Computed values

Rh_Si in ZrSi2(021) (Si termination, depth 5.3 Å), c < a < b setting, Rh moves off the lattice site on relaxation
functional: rev-vdW-DF2
z(Rh) − z(top atoms of clean surface): -3.37 Å
displacement Δr of Rh from its nominal lattice site: 1.93 Å
shortest d(Rh–Si): 2.26 Å
shortest d(Rh–Zr): 2.89 Å
atoms-in-molecules (AIM) charge of rhodium: -1.67 e
maximal displacement magnitude among host atoms: 0.32 Å

Rh_Ta in the outermost atomic layer of Ta(110)
functional: rev-vdW-DF2
z(Rh) − z(top atoms of clean surface): -0.19 Å
displacement Δr of Rh from its nominal lattice site: 0.19 Å
shortest d(Rh–Ta): 2.62 Å
atoms-in-molecules (AIM) charge of rhodium: -1.18 e
maximal displacement magnitude among host atoms: 0.05 Å